DFT results

compound & case & theory & remark & electron barrier height averaged over both interfaces [eV] & hole injection barrier averaged over the top and bottom electrodes [eV] \\
\hline
a shorted capacitor of tetragonal (P42/nmc) HfO2 (100) between N-ended TiN(111) electrodes & 8 cation planes thick, clamped to the polar phase's lattice, pseudocubic indices, fourfold axis in the plane along the polar phase's long axis, rock-salt TiN strained to fit the film, abrupt single-domain model & HSE06 band edges on the r2SCAN+rVV10 line-up & this method missed its lab check; an electrode reconstructed & 2.25 & 3.94 \\